First-principles data

With r²SCAN, we obtain for the (100) surface of Hf2NiSi2 (P4/mbm) (6.1 Å film) an ionization potential (IP) of 3.95 eV.

Calculations on the point defect Sn<sub>i</sub><sup>0</sup> in Ba<sub>2</sub>ScSnO<sub>6</sub> (#225) (cell size N<sub>atoms</sub> = 30) with r²SCAN yield a largest displacement magnitude among host-lattice atoms of 1.945 angstrom.

Calculations on Nb substituting for Ti in TiTaW2Mo4 (R-3m) (25% Nb) with r2SCAN+rVV10 yield a density of states within about 0.4 eV of the Fermi energy of 0.575 states/eV per atom.

Calculations on S substituting for N in Cr3PtN (Pm-3m) (1 in 8) with r²SCAN (remark: doubtful: the cells may be in different spin or electronic states, so their differences needn't come from the stated change) yield a total magnetization of the cell of 52.61 μ_B.